amorphous SiO2 with 4.1 OH per nm², reaction O-H* + Ru(chd)(CO)3 → O-Ru(CO)3(chd·H)* (Ru(chd)(CO)3 = tricarbonyl(1,3-cyclohexadiene)ruthenium) at a full inhibitor layer of acetic acid (bound by AcOH + OH* → C2H3O2* + H2O; 3.4 per nm²), less one molecule per cell,, 1.45 nm² cell by HSE06-D3(BJ)//r2SCAN+rVV10 (remark: not checked against measurements; one patch of a glass that a learned potential made; the slab has a lower form) => reaction energy with the products still adsorbed, referenced to the separated reactants 0.06 eV
CH2C(O)CHC(O)CHO* dissociation to CH2C(O)CHC(O)CO* + H* at the (111) surface of copper by RPBE//rev-vdW-DF2 (remark: not checked against measurements) => reaction energy for separately adsorbed reactants and products 0.27 eV
fluorinated (010)-oriented beta-phase Ga2O3, fluorine areal density 11.6×10¹⁴ cm⁻², ligand transfer F* + AlCl(CH3)2 → Cl* + AlF(CH3)2, which hands Cl to a top Ga atom (originally bonded to 3 F and 2 O; already with 2 Cl in place of as many F), surface unit cell of 1.37 nm² by ωB97M-V//r2SCAN+rVV10 (remark: not checked against measurements; other bonds change too; the surface is metastable, as it has a lower form) => final-state energy before desorption, relative to the separated reactants -1.81 eV
the reaction Rh(hfac)(CO)2* → Rh(CO)2* + hfac* on Rh(111), hfac: hexafluoroacetylacetonate by RPBE//rev-vdW-DF2 (remark: this method puts whole depositions too far uphill) => reaction energy for separately adsorbed reactants and products 0.11 eV
elementary step C2H2* + * → CHC* + H* on Al3Ti(110) with Al termination by optB88-vdW//rev-vdW-DF2 (remark: not checked against measurements) => reaction energy for separately adsorbed reactants and products 0.54 eV
elementary step OCCHCO* + * → CHCO* + CO* on Co(0001) by rev-vdW-DF2 (remark: not checked against measurements) => reaction energy for separately adsorbed reactants and products -0.78 eV
clean Mo(110) surface, reaction MoOCl4 → MoCl4* + O* at a full inhibitor layer of aniline (bound by aniline → C6H6N* + ½ H2; 2.6 per nm²), 1.54 nm² surface unit cell by optB88-vdW//r2SCAN+rVV10 (remark: not checked against measurements) => reaction energy with the products still adsorbed, referenced to the separated reactants -2.06 eV
RhCl(CO)2* -> Rh(CO)2* + Cl* on RhSi(011) with the MnP structure, Si-terminated, in the b < a < c setting by rev-vdW-DF2 (remark: this method puts whole depositions too far uphill) => reaction energy for separately adsorbed reactants and products -0.63 eV